First-principles data

monoclinic tungsten(V) oxide (W2O5) in C2/c, no. 15 was studied in r2SCAN, where its net spin moment equals 0.0 μ_B/atom.

Within r2SCANh, triclinic Ca23PbW7PoO48 in P1, no. 1 is found to have a net spin moment of 0.0 μ_B/atom.